DFT results

BLYP predicts that an Ag-on-Mo substitution in γ-molybdenum monocarbide (P-6m2) (1 in every 18 substituted) (remark: doubtful: it includes the strain energy of another functional's geometry) has a substitutional energy of 5.1 eV. optB88-vdW gives the (110) facet of Al2Sr3Ge4 (C2/m) (d_slab = 3.9 Å) an E_vac − E_CBM of 2.9 eV. HSE06 gives Ti3AlC (Pm-3m) a mean density of states in a window of roughly ±0.4 eV centred on EF of 0.447 states/eV per atom. PBEsol+SOC gives the (100) surface of Sc4FeCo3 (I4/mmm) (4.3 Å film) a mean density of states in a window of roughly ±0.2 eV centred on EF of 1.268 states/eV per atom, a highest spin magnetic moment among all atomic sites of 2.110 μB and a max. abs. orbital moment on a single atom of 0.070 μB. HSEsol gives the (010) surface of TiVO4 (Imm2) (7.5 Å film) an ionization potential of 5.8 eV. r²SCAN gives a neutral vacant O site (3-fold site) in Cr2AgScO8 (I-4m2) (36-atom simulation cell, with respect to the elemental phases) (remark: doubtful) an E_form of 2.4 eV. r²SCAN gives a neutral S vacancy in Cu3NbS3Se (R3m) (32-atom cell) a theoretical largest eigenvalue gap in the neighborhood of the Fermi level of 1.306 eV and a theoretical HOMO-LUMO gap of 1.306 eV. PET-OMat-S (machine-learned potential) gives Ir4Fe3InO14 (R-3m) (remark: not the ground state) a Hill shear modulus of 81.18 GPa, a Hill-averaged Young's modulus of 168.3 GPa, a highest Γ-point phonon frequency of the simulation cell of 743.7 cm-1, a Hill-averaged Poisson ratio of 0.036, an isotropic aggregate VP of 4.401 km/s and an aggregate shear-wave velocity VS of 3.053 km/s. r²SCAN predicts that the (110) facet of CuPd2Ta (P4/mmm) (d_slab = 8.0 Å) has an E_vac − EF of 4.5 eV. PBEsol predicts that Ca4SrBaO6 (C2/m) has a formation enthalpy of -2.8 eV/atom. LDA gives the (11-20) surface of V2CGe (R3m) (8.8 Å film) a mean density of states in a window of roughly ±0.2 eV centred on EF of 0.784 states/eV per atom. MACE-MPA-0 (machine-learned potential) gives a neutral vacant Ni site (site 5 of 5) in GaNi14V (P4/mmm) (32-atom simulation cell, with respect to the elemental phases) an E_form of 1.6 eV.